Computed values

formula & case & functional & remark & O 1s core-level shift relative to the same atom in the defect-free structure [eV] & initial-state O 1s binding energy shift relative to the same atom in the defect-free structure [eV] & final-state component of the O 1s CLS vs. the same atom in the defect-free cell [eV] \\
\hline
monoclinic-phase HfO$_{2}$(010) capacitor with W(110) electrodes and 5.6 excess O atoms per nm² & O atom (bonded to 1 Al at 1.89 Å, 1 W at 2.01 Å and 1 Hf at 2.09 Å; bonded to the added Al; 2.0 Å into the monoclinic HfO2(010) from the electrode's outer plane) at Al on Hf's site (3.0 Å into the monoclinic HfO2(010) from the electrode's outer plane) in a stack & PBEsol ΔSCF on r²SCAN geometries & atoms' shifts narrowly missed their lab check; one small model of the interface & -0.27 & -0.31 & 0.04 \\